First-principles data

Cl6 Ra2 Sr1 (P-62m, hexagonal) was studied in r2SCAN+rVV10, where its static dielectric constant equals 8.7.

O5 Pr4 Se1 (Pm, monoclinic) was studied in r²SCAN, where its static dielectric constant equals 41.7.

La2 Ni1 O6 Zn1 (R-3, rhombohedral) was studied in r²SCAN, where its static dielectric constant equals 26.2.

Bi1 Li2 Na1 (Fm-3m, cubic) was studied in r²SCAN, where its static dielectric constant equals 17.8.